Within HSE06 ΔSCF on r²SCAN+rVV10 geometries, a Br atom (in a molecule with no bond to the surface; bonded to Ti; one of 4 alike) of intact adsorbed TiBr4 on a-SiO₂ with OH coverage of 4.1 nm⁻² (adsorbate coverage of 0.69 per nm²) (remark: its lab check passed, but had no case like this; one small patch, and a learned potential made the glass; the surface is metastable, as it has a lower form) is found to have an EB(Br 3d5/2) (adsorbate-free surface E_vac = 0, calibrated to one experimental line) of 75.33 eV.